Relaxed structures from a DFT study of the reaction O-H* + O-VOCl2* → (O)2VOCl* + HCl (later ligand exchange; following O-H* + VOCl3 → O-VOCl2* + HCl; the grafted V is bonded to one O of the surface) on amorphous SiO2 with 4.1 OH per nm²

They can include metastable forms and reference structures, such as a clean host or a free molecule. Learned potentials proposed many of the starting structures, and made any amorphous part.

A slab (Cl2H11O61Si29V), relaxed in r2SCAN+rVV10 with the first 34 atoms held:
104
Lattice="12.0481 0 0 -0.1842 12.0409 0 0 0 25" pbc="T T F"
H 6.495 8.504 6
H 1.397 2.37 6.221
H 5.891 4.253 6.189
H 11.44 11.547 6.235
O 0.269 11.591 6.618
O 0.771 2.226 6.933
O 8.161 3.645 7.092
H 10.633 4.226 7.212
Si 6.606 3.958 7.436
Si 6.571 8.685 7.449
Si 0.771 0.764 7.654
O 7.192 10.182 7.744
H 2.94 4.14 7.884
Si 9.444 3.98 8.027
O 5.941 2.668 8.148
O 7.549 7.546 8.092
O 5.076 8.57 8.086
O 2.237 0.405 8.21
O 6.488 5.182 8.481
O 9.145 0.083 8.704
O 11.695 0.874 8.784
O 9.067 5.368 8.81
O 3.884 10.753 8.875
O 9.703 2.679 8.951
Si 7.654 6.183 8.968
Si 7.948 10.878 9.001
Si 3.326 0.06 9.347
Si 10.2 1.178 9.301
Si 4.285 9.267 9.312
O 8.806 9.659 9.647
O 2.968 8.441 9.835
O 6.863 11.426 10.101
O 5.329 9.28 10.562
O 2.308 11.819 10.685
Si 3.001 4.285 9.333
O 2.977 5.88 9.469
O 4.476 1.165 9.665
Si 5.369 2.519 9.681
O 4.379 3.749 9.986
O 1.798 3.562 10.154
O 7.308 6.453 10.52
Si 2.849 7.02 10.575
O 10.318 1.069 10.905
O 6.507 2.642 10.865
Si 9.229 9.483 11.201
O 1.413 6.804 11.301
O 10.73 9.977 11.442
O 11.726 3.218 11.579
O 4.15 7.015 11.559
Si 1.295 3.282 11.673
O 9.016 7.976 11.71
Si 7.103 11.459 11.707
O 9.039 3.148 11.813
Si 10.444 2.311 11.947
Si 7.656 7.122 11.939
Si 4.955 8.399 11.907
O 7.891 0.849 12.09
Si 7.598 2.426 12.061
O 8.232 10.386 12.092
Si 2.027 0.27 12.151
O 1.972 1.903 12.231
O 0.349 11.774 12.369
O 6.409 8.021 12.489
O 1.68 4.559 12.627
Si 1.166 6.102 12.747
O 5.868 11.202 12.718
O 3.922 9.222 12.832
Si 11.469 10.53 12.769
O 7.952 6.055 13.096
O 11.683 6.128 13.318
O 0.286 9.266 13.281
O 2.777 11.602 13.276
O 10.7 1.752 13.43
O 7.218 2.748 13.629
O 1.945 7.113 13.764
O 10.395 11.125 13.842
Si 3.353 10.239 13.959
Si 1.16 8.427 14.361
Si 5.959 11.177 14.369
Si 10.34 0.573 14.487
H 7.757 4.256 14.618
H 8.045 10.41 14.62
Si 8.182 6.339 14.692
O 8.774 0.799 14.825
Si 11.219 6.537 14.838
O 6.231 0.647 14.894
Si 7.431 1.714 14.928
O 9.679 6.946 14.889
O 2.263 9.471 14.888
O 7.144 10.184 14.879
O 4.577 10.592 14.933
H 7.117 8.277 15.223
O 8.077 4.849 15.321
O 7.115 7.319 15.37
O 0.078 7.778 15.389
Cl 1.847 3.187 15.744
O 11.283 0.609 15.782
O 11.482 5.238 15.791
O 7.351 2.509 16.309
H 11.22 1.345 16.405
H 7.648 3.427 16.37
V 0.258 4.117 16.827
O 11.284 2.996 17.26
Cl 0.998 5.11 18.563

A slab (Cl2H11O61Si29V), relaxed in r2SCAN+rVV10 with the first 34 atoms held:
104
Lattice="12.0481 0 0 -0.1842 12.0409 0 0 0 25" pbc="T T F"
H 6.495 8.504 6
H 1.397 2.37 6.221
H 5.891 4.253 6.189
H 11.44 11.547 6.235
O 0.269 11.591 6.618
O 0.771 2.226 6.933
O 8.161 3.645 7.092
H 10.633 4.226 7.212
Si 6.606 3.958 7.436
Si 6.571 8.685 7.449
Si 0.771 0.764 7.654
O 7.192 10.182 7.744
H 2.94 4.14 7.884
Si 9.444 3.98 8.027
O 5.941 2.668 8.148
O 7.549 7.546 8.092
O 5.076 8.57 8.086
O 2.237 0.405 8.21
O 6.488 5.182 8.481
O 9.145 0.083 8.704
O 11.695 0.874 8.784
O 9.067 5.368 8.81
O 3.884 10.753 8.875
O 9.703 2.679 8.951
Si 7.654 6.183 8.968
Si 7.948 10.878 9.001
Si 3.326 0.06 9.347
Si 10.2 1.178 9.301
Si 4.285 9.267 9.312
O 8.806 9.659 9.647
O 2.968 8.441 9.835
O 6.863 11.426 10.101
O 5.329 9.28 10.562
O 2.308 11.819 10.685
Si 3.012 4.297 9.331
O 3 5.893 9.467
O 4.47 1.167 9.661
Si 5.364 2.517 9.668
O 4.384 3.752 9.985
O 1.807 3.594 10.159
O 7.334 6.406 10.546
Si 2.844 7.023 10.578
O 6.53 2.631 10.804
O 10.355 1.092 10.901
Si 9.198 9.473 11.215
O 1.404 6.793 11.296
O 10.691 9.984 11.484
O 11.735 3.274 11.557
O 4.129 7.033 11.582
O 9.054 3.189 11.747
Si 1.302 3.312 11.674
O 9 7.96 11.725
Si 7.113 11.496 11.704
Si 10.456 2.361 11.912
Si 4.957 8.406 11.911
O 7.968 0.871 12.027
Si 7.622 2.445 11.992
Si 7.654 7.084 11.972
Si 2.014 0.287 12.14
O 8.184 10.367 12.098
O 1.959 1.92 12.22
O 0.335 11.794 12.358
O 6.405 8.002 12.48
O 1.692 4.574 12.652
O 5.868 11.339 12.725
Si 1.179 6.12 12.761
Si 11.441 10.571 12.789
O 3.97 9.265 12.85
O 7.921 6.082 13.217
O 0.267 9.32 13.325
O 2.768 11.63 13.267
O 10.705 1.827 13.406
O 11.707 6.137 13.364
O 7.171 2.786 13.508
O 1.958 7.168 13.74
O 10.376 11.206 13.853
Si 3.379 10.289 13.957
Si 1.185 8.475 14.364
Si 5.949 11.331 14.376
Si 10.318 0.668 14.466
Si 8.175 6.592 14.75
H 8.059 10.658 14.696
O 8.754 0.912 14.802
Si 11.213 6.631 14.842
O 9.706 7.151 14.799
O 6.219 0.789 14.929
Si 7.418 1.868 14.852
O 2.298 9.508 14.887
O 7.16 10.364 14.884
O 4.586 10.697 14.932
H 7.156 8.628 15.096
O 7.152 7.678 15.313
O 0.132 7.814 15.413
O 11.265 0.725 15.767
O 8.062 5.31 15.76
O 11.37 5.358 15.877
H 7.579 3.739 15.978
O 7.408 2.792 16.148
H 11.174 1.461 16.38
H 8.072 5.597 16.682
V 11.006 5.073 17.556
Cl 10.286 3.069 17.884
O 9.871 6.066 17.989
Cl 0.693 5.467 18.737

A slab (Cl2H11O61Si29V), relaxed in r2SCAN+rVV10 with the first 34 atoms held:
104
Lattice="12.0481 0 0 -0.1842 12.0409 0 0 0 25" pbc="T T F"
H 6.495 8.504 6
H 1.397 2.37 6.221
H 5.891 4.253 6.189
H 11.44 11.547 6.236
O 0.269 11.59 6.618
O 0.771 2.226 6.933
O 8.161 3.645 7.092
H 10.634 4.226 7.212
Si 6.606 3.958 7.436
Si 6.571 8.685 7.449
Si 0.771 0.764 7.654
O 7.192 10.182 7.744
H 2.94 4.14 7.884
Si 9.444 3.98 8.027
O 5.941 2.668 8.148
O 7.549 7.546 8.092
O 5.076 8.57 8.086
O 2.237 0.405 8.21
O 6.488 5.182 8.481
O 9.145 0.083 8.704
O 11.695 0.874 8.784
O 9.067 5.368 8.81
O 3.884 10.753 8.875
O 9.703 2.679 8.951
Si 7.654 6.183 8.968
Si 7.948 10.878 9
Si 3.326 0.06 9.346
Si 10.2 1.178 9.301
Si 4.285 9.267 9.312
O 8.806 9.659 9.647
O 2.968 8.441 9.835
O 6.863 11.426 10.101
O 5.329 9.28 10.562
O 2.308 11.819 10.685
Si 3.011 4.294 9.33
O 3.003 5.89 9.458
O 4.473 1.164 9.661
Si 5.364 2.517 9.671
O 4.385 3.751 9.986
O 1.808 3.583 10.152
O 7.32 6.427 10.531
Si 2.847 7.019 10.572
O 6.52 2.625 10.826
O 10.33 1.088 10.903
Si 9.205 9.477 11.212
O 1.406 6.788 11.281
O 11.73 3.26 11.542
O 10.689 10.002 11.49
O 4.138 7.022 11.569
Si 1.299 3.305 11.669
O 9.003 7.967 11.72
Si 7.103 11.482 11.702
O 9.037 3.174 11.775
Si 10.45 2.356 11.915
Si 4.958 8.396 11.908
Si 7.605 2.441 12.021
Si 7.656 7.089 11.958
Si 2.013 0.28 12.144
O 7.927 0.86 12.081
O 8.19 10.37 12.102
O 1.959 1.914 12.219
O 0.332 11.794 12.372
O 6.407 7.997 12.49
O 1.69 4.57 12.636
Si 1.166 6.115 12.746
O 5.854 11.273 12.708
O 3.956 9.243 12.846
Si 11.427 10.58 12.807
O 7.947 6.036 13.142
O 11.695 6.136 13.328
O 2.765 11.612 13.268
O 10.712 1.823 13.404
O 0.233 9.325 13.351
O 7.153 2.782 13.55
O 1.942 7.169 13.723
O 10.354 11.225 13.865
Si 3.356 10.258 13.956
Si 1.149 8.452 14.372
Si 5.949 11.229 14.354
Si 10.33 0.689 14.488
H 8.024 10.384 14.465
Si 8.224 6.408 14.707
O 9.71 7.039 14.82
O 6.233 0.697 14.9
O 8.785 1.006 14.875
Si 7.385 1.821 14.851
Si 11.237 6.534 14.856
O 2.271 9.488 14.886
O 7.15 10.249 14.851
O 4.573 10.649 14.933
H 7.095 8.327 15.188
O 7.129 7.375 15.364
O 0.108 7.775 15.414
O 8.164 4.995 15.533
O 11.451 5.201 15.747
O 11.292 0.746 15.777
O 7.203 2.694 16.219
H 11.19 1.494 16.372
H 11.379 5.27 16.702
H 6.559 2.345 16.842
V 8.398 4.618 17.227
Cl 9.822 3.032 17.746
O 9.158 5.876 17.77
Cl 6.607 4.601 18.444

A slab (Cl2H11O61Si29V), relaxed in r2SCAN+rVV10 with the first 34 atoms held:
104
Lattice="12.0481 0 0 -0.1842 12.0409 0 0 0 25" pbc="T T F"
H 6.495 8.504 6
H 1.397 2.37 6.221
H 5.891 4.253 6.189
H 11.44 11.547 6.235
O 0.269 11.591 6.618
O 0.771 2.226 6.933
O 8.161 3.645 7.092
H 10.633 4.226 7.212
Si 6.606 3.958 7.436
Si 6.571 8.685 7.449
Si 0.771 0.764 7.654
O 7.192 10.182 7.744
H 2.94 4.14 7.884
Si 9.444 3.98 8.027
O 5.941 2.668 8.148
O 7.549 7.546 8.092
O 5.076 8.57 8.086
O 2.237 0.405 8.21
O 6.488 5.182 8.481
O 9.145 0.083 8.704
O 11.695 0.874 8.784
O 9.067 5.368 8.81
O 3.884 10.753 8.875
O 9.703 2.679 8.951
Si 7.654 6.183 8.968
Si 7.948 10.878 9.001
Si 3.326 0.06 9.347
Si 10.2 1.178 9.301
Si 4.285 9.267 9.312
O 8.806 9.659 9.647
O 2.968 8.441 9.835
O 6.863 11.426 10.101
O 5.329 9.28 10.562
O 2.308 11.819 10.685
Si 3.009 4.289 9.331
O 2.991 5.884 9.47
O 4.471 1.165 9.66
Si 5.367 2.516 9.671
O 4.382 3.747 9.987
O 1.801 3.575 10.149
O 7.32 6.419 10.536
Si 2.847 7.022 10.574
O 6.529 2.627 10.811
O 10.348 1.088 10.903
Si 9.203 9.471 11.212
O 1.403 6.807 11.289
O 10.696 9.979 11.485
O 11.728 3.263 11.564
O 4.134 7.027 11.574
Si 1.295 3.301 11.666
O 9.002 7.959 11.716
Si 7.11 11.485 11.705
O 9.046 3.172 11.785
Si 10.451 2.345 11.929
Si 4.958 8.402 11.909
O 7.954 0.86 12.044
Si 7.607 2.435 12.015
Si 7.653 7.087 11.963
Si 2.015 0.279 12.145
O 8.191 10.364 12.098
O 1.953 1.913 12.224
O 0.341 11.776 12.372
O 6.405 8 12.488
O 1.692 4.577 12.624
Si 1.18 6.121 12.745
O 5.868 11.301 12.724
O 3.956 9.252 12.844
Si 11.432 10.564 12.8
O 7.936 6.057 13.172
O 11.708 6.138 13.348
O 0.239 9.302 13.35
O 2.774 11.625 13.269
O 10.722 1.806 13.419
O 7.132 2.766 13.526
O 1.959 7.16 13.735
O 10.356 11.199 13.851
Si 3.377 10.277 13.956
Si 1.182 8.461 14.368
Si 5.962 11.269 14.376
Si 10.306 0.657 14.486
H 8.042 10.445 14.557
Si 8.221 6.477 14.726
O 8.754 0.948 14.822
Si 11.201 6.637 14.819
O 9.7 7.18 14.764
O 6.23 0.724 14.934
Si 7.386 1.849 14.874
O 2.289 9.501 14.885
O 7.146 10.261 14.864
O 4.586 10.661 14.935
H 7.042 8.376 15.134
O 7.111 7.434 15.36
O 0.146 7.776 15.425
O 8.307 5.123 15.63
Cl 1.736 3.454 15.721
O 11.244 0.685 15.791
O 11.213 5.332 15.826
H 9.181 4.941 15.994
H 7.481 3.698 16.071
O 7.298 2.748 16.188
H 11.149 1.4 16.432
V 0.131 4.283 16.846
O 11.233 3.116 17.316
Cl 0.852 5.343 18.546

A slab (ClH10O61Si29V), relaxed in r2SCAN+rVV10 with the first 34 atoms held:
102
Lattice="12.0481 0 0 -0.1842 12.0409 0 0 0 25" pbc="T T F"
H 6.495 8.504 6
H 1.397 2.37 6.221
H 5.891 4.253 6.189
H 11.44 11.547 6.235
O 0.269 11.591 6.618
O 0.771 2.226 6.933
O 8.161 3.645 7.092
H 10.633 4.226 7.212
Si 6.606 3.958 7.436
Si 6.571 8.685 7.449
Si 0.771 0.764 7.654
O 7.192 10.182 7.744
H 2.94 4.14 7.884
Si 9.444 3.98 8.027
O 5.941 2.668 8.148
O 7.549 7.546 8.092
O 5.076 8.57 8.086
O 2.237 0.405 8.21
O 6.488 5.182 8.481
O 9.145 0.083 8.704
O 11.695 0.874 8.784
O 9.067 5.368 8.81
O 3.884 10.753 8.875
O 9.703 2.679 8.951
Si 7.654 6.183 8.968
Si 7.948 10.878 9.001
Si 3.326 0.06 9.347
Si 10.2 1.178 9.301
Si 4.285 9.267 9.312
O 8.806 9.659 9.647
O 2.968 8.441 9.835
O 6.863 11.426 10.101
O 5.329 9.28 10.562
O 2.308 11.819 10.685
Si 3.006 4.295 9.331
O 3.002 5.891 9.458
O 4.472 1.165 9.66
Si 5.364 2.518 9.672
O 4.377 3.748 9.986
O 1.796 3.599 10.16
O 7.317 6.42 10.535
Si 2.852 7.02 10.571
O 6.516 2.632 10.826
O 10.328 1.085 10.904
Si 9.209 9.478 11.212
O 1.413 6.792 11.288
O 10.697 9.991 11.493
O 11.72 3.256 11.558
O 4.142 7.023 11.568
Si 1.288 3.308 11.674
O 8.998 7.965 11.713
Si 7.104 11.479 11.703
O 9.03 3.171 11.781
Si 10.437 2.348 11.924
Si 4.954 8.403 11.909
Si 7.591 2.442 12.033
Si 7.65 7.093 11.957
Si 2.017 0.286 12.143
O 7.913 0.862 12.077
O 8.205 10.377 12.1
O 1.956 1.92 12.216
O 0.337 11.795 12.371
O 6.403 8.001 12.493
O 1.671 4.573 12.651
O 5.857 11.237 12.699
Si 1.179 6.125 12.752
O 3.939 9.243 12.837
Si 11.438 10.578 12.806
O 7.937 6.054 13.164
O 11.702 6.169 13.337
O 0.255 9.319 13.337
O 2.775 11.626 13.266
O 10.695 1.813 13.414
O 7.145 2.789 13.556
O 1.959 7.17 13.734
O 10.377 11.213 13.878
Si 3.37 10.274 13.951
Si 5.954 11.239 14.348
Si 1.184 8.471 14.364
Si 10.307 0.675 14.497
H 8.04 10.431 14.543
Si 8.246 6.494 14.7
O 9.697 7.252 14.707
O 6.2 0.716 14.839
O 8.749 0.944 14.847
Si 11.196 6.674 14.807
Si 7.37 1.822 14.869
O 2.287 9.51 14.89
O 7.148 10.257 14.868
O 4.587 10.637 14.929
H 7.051 8.342 15.219
O 7.124 7.389 15.396
O 0.138 7.807 15.418
O 8.463 5.128 15.597
O 11.236 0.764 15.808
O 11.198 5.383 15.827
O 7.216 2.655 16.23
H 11.072 1.511 16.395
V 9.791 4.775 16.671
H 7.985 2.652 16.808
O 9.919 3.204 16.891
Cl 9.53 5.779 18.544

A slab (ClH10O61Si29V), relaxed in r2SCAN+rVV10 with the first 34 atoms held:
102
Lattice="12.0481 0 0 -0.1842 12.0409 0 0 0 25" pbc="T T F"
H 6.495 8.504 6
H 1.397 2.37 6.221
H 5.891 4.253 6.189
H 11.44 11.547 6.235
O 0.269 11.591 6.618
O 0.771 2.226 6.933
O 8.161 3.645 7.092
H 10.633 4.226 7.212
Si 6.606 3.958 7.436
Si 6.571 8.685 7.449
Si 0.771 0.764 7.654
O 7.192 10.182 7.744
H 2.94 4.14 7.884
Si 9.444 3.98 8.027
O 5.941 2.668 8.148
O 7.549 7.546 8.092
O 5.076 8.57 8.086
O 2.237 0.405 8.21
O 6.488 5.182 8.481
O 9.145 0.083 8.704
O 11.695 0.874 8.784
O 9.067 5.368 8.81
O 3.884 10.753 8.875
O 9.703 2.679 8.951
Si 7.654 6.183 8.968
Si 7.948 10.878 9.001
Si 3.326 0.06 9.347
Si 10.2 1.178 9.301
Si 4.285 9.267 9.312
O 8.806 9.659 9.647
O 2.968 8.441 9.835
O 6.863 11.426 10.101
O 5.329 9.28 10.562
O 2.308 11.819 10.685
Si 3.006 4.295 9.333
O 2.994 5.891 9.468
O 4.472 1.165 9.661
Si 5.366 2.518 9.674
O 4.381 3.75 9.985
O 1.8 3.595 10.163
O 7.306 6.431 10.527
Si 2.848 7.023 10.58
O 6.517 2.63 10.833
O 10.335 1.086 10.903
Si 9.214 9.474 11.207
O 1.414 6.797 11.308
O 10.706 9.982 11.471
O 11.725 3.257 11.566
O 4.141 7.027 11.574
Si 1.294 3.309 11.68
O 9.002 7.961 11.707
Si 7.112 11.478 11.704
O 9.039 3.169 11.786
Si 10.446 2.343 11.929
Si 7.651 7.094 11.948
Si 4.959 8.403 11.911
Si 7.602 2.438 12.033
Si 2.019 0.287 12.144
O 7.931 0.859 12.068
O 8.206 10.37 12.097
O 1.961 1.919 12.221
O 0.341 11.792 12.369
O 6.408 8 12.497
O 1.68 4.572 12.656
O 5.874 11.258 12.719
Si 1.182 6.123 12.773
O 3.952 9.25 12.842
Si 11.442 10.568 12.787
O 7.943 6.027 13.122
O 0.27 9.314 13.314
O 2.782 11.631 13.266
O 10.707 1.797 13.414
O 11.712 6.153 13.375
O 7.16 2.768 13.563
O 1.963 7.169 13.753
O 10.36 11.188 13.842
Si 3.375 10.28 13.953
Si 1.183 8.478 14.364
Si 5.974 11.219 14.367
Si 10.323 0.645 14.486
H 8.034 10.342 14.511
Si 8.271 6.405 14.669
O 9.685 7.229 14.697
Si 11.194 6.679 14.838
O 6.247 0.681 14.915
O 8.771 0.937 14.854
Si 7.396 1.815 14.875
O 2.286 9.519 14.888
O 7.147 10.207 14.868
O 4.589 10.644 14.936
H 7.025 8.184 15.258
O 7.122 7.233 15.414
O 0.124 7.839 15.418
O 8.547 4.997 15.463
O 11.287 0.669 15.773
O 11.208 5.43 15.899
O 7.24 2.734 16.193
H 11.171 1.437 16.347
O 10.143 3.054 16.63
V 9.824 4.602 16.592
H 6.984 2.269 16.992
Cl 9.392 5.331 18.566

A slab (ClH10O61Si29V), relaxed in r2SCAN+rVV10 with the first 34 atoms held:
102
Lattice="12.0481 0 0 -0.1842 12.0409 0 0 0 25" pbc="T T F"
H 6.495 8.504 6
H 1.397 2.37 6.221
H 5.891 4.253 6.189
H 11.44 11.547 6.235
O 0.269 11.591 6.618
O 0.771 2.226 6.933
O 8.161 3.645 7.092
H 10.633 4.226 7.212
Si 6.606 3.958 7.436
Si 6.571 8.685 7.449
Si 0.771 0.764 7.654
O 7.192 10.182 7.744
H 2.94 4.14 7.884
Si 9.444 3.98 8.027
O 5.941 2.668 8.148
O 7.549 7.546 8.092
O 5.076 8.57 8.086
O 2.237 0.405 8.21
O 6.488 5.182 8.481
O 9.145 0.083 8.704
O 11.695 0.874 8.784
O 9.067 5.368 8.81
O 3.884 10.753 8.875
O 9.703 2.679 8.951
Si 7.654 6.183 8.968
Si 7.948 10.878 9.001
Si 3.326 0.06 9.347
Si 10.2 1.178 9.301
Si 4.285 9.267 9.312
O 8.806 9.659 9.647
O 2.968 8.441 9.835
O 6.863 11.426 10.101
O 5.329 9.28 10.562
O 2.308 11.819 10.685
Si 3.011 4.297 9.331
O 3.015 5.894 9.455
O 4.471 1.163 9.659
Si 5.363 2.515 9.667
O 4.38 3.745 9.987
O 1.8 3.61 10.163
O 7.322 6.416 10.538
Si 2.854 7.02 10.57
O 6.529 2.622 10.802
O 10.34 1.09 10.903
Si 9.205 9.476 11.213
O 1.411 6.791 11.277
O 10.69 10.002 11.494
O 11.724 3.266 11.556
O 4.138 7.026 11.574
Si 1.291 3.317 11.677
O 9.002 7.961 11.715
Si 7.107 11.483 11.704
O 9.037 3.176 11.772
Si 10.445 2.354 11.923
Si 4.958 8.403 11.91
Si 7.603 2.436 12.006
Si 7.655 7.088 11.962
Si 2.016 0.292 12.142
O 7.943 0.86 12.058
O 8.188 10.362 12.1
O 1.96 1.926 12.214
O 0.335 11.805 12.374
O 6.405 7.993 12.495
O 1.668 4.583 12.655
Si 1.174 6.136 12.746
O 5.866 11.277 12.718
O 3.954 9.254 12.839
Si 11.421 10.599 12.808
O 7.945 6.051 13.173
O 11.696 6.187 13.331
O 2.779 11.633 13.263
O 10.701 1.829 13.416
O 0.236 9.341 13.351
O 7.117 2.782 13.511
O 1.951 7.191 13.72
O 10.344 11.237 13.86
Si 3.378 10.285 13.95
Si 1.178 8.49 14.361
Si 5.966 11.247 14.369
Si 10.289 0.697 14.5
H 8.042 10.405 14.532
Si 8.254 6.478 14.714
O 9.696 7.244 14.729
Si 11.203 6.682 14.808
O 6.223 0.708 14.906
O 8.739 1.007 14.851
Si 7.346 1.861 14.858
O 2.289 9.521 14.883
O 7.151 10.243 14.865
O 4.591 10.647 14.933
H 7.035 8.309 15.232
O 7.12 7.359 15.412
O 0.141 7.818 15.419
O 8.465 5.107 15.612
O 11.226 0.743 15.806
O 11.224 5.384 15.813
H 7.274 3.722 16.021
O 7.133 2.778 16.155
H 11.059 1.472 16.414
V 9.849 4.722 16.665
O 10.047 3.166 16.803
Cl 9.623 5.628 18.59
